Simulation summary

Formula  Symmetry  Functional  Result  measured
Zr<sub>2</sub>Sn<sub>2</sub>SbTe  P4/nmm  DFT (r2SCAN)  density ρ 7.64 g/cc; atomisation energy per atom 4.46 eV/atom; Fermi-level density of states 0.214 per eV per atom  -
Rb<sub>2</sub>CoTe<sub>3</sub>O<sub>12</sub>  Pmna  r2SCAN+U  density ρ 5.37 g/cc; energy above the lowest-energy combination of other phases -26 meV atom⁻¹  -
KTa<sub>14</sub>Nb<sub>8</sub>Bi<sub>4</sub>  P4/mmm  DFT (r2SCAN)  density ρ 11.96 g/cc; energy above the lowest-energy combination of other phases 14 meV atom⁻¹; atomisation energy per atom 6.45 eV/atom; Fermi-level density of states 0.97 per eV per atom  -
ThCo  P6<sub>3</sub>/mmc  r2SCAN+rVV10  density ρ 11.54 g/cc; energy above the lowest-energy combination of other phases 38 meV atom⁻¹; atomisation energy per atom 5.80 eV/atom; Fermi-level density of states 0.56 per eV per atom  -
Na<sub>2</sub>Nb<sub>2</sub>As<sub>2</sub>O  I4/mmm  DFT (PBEsol)  density ρ 5.05 g/cc; energy above the lowest-energy combination of other phases 165 meV atom⁻¹; Fermi-level density of states 0.41 per eV per atom  -
ordered Mg<sub>0.5</sub>Zn<sub>0.5</sub>CN<sub>2</sub>  I2<sub>1</sub>2<sub>1</sub>2<sub>1</sub>  DFT (r2SCAN)  density ρ 2.62 g/cc; energy above the lowest-energy combination of other phases 48 meV atom⁻¹; atomisation energy per atom 5.10 eV/atom  -
TaSe<sub>2</sub>  P-62c  r2SCAN+D4  density ρ 7.97 g/cc; energy above the lowest-energy combination of other phases 16 meV atom⁻¹; Fermi-level density of states 0.47 per eV per atom  TaSe2 (2H, P63/mmc): density 8.66 g/cm³
Y2PtGeH  Amm2  DFT (r2SCAN)  density ρ 8.13 g/cc; atomisation energy per atom 4.97 eV/atom; Fermi-level density of states 0.579 per eV per atom  -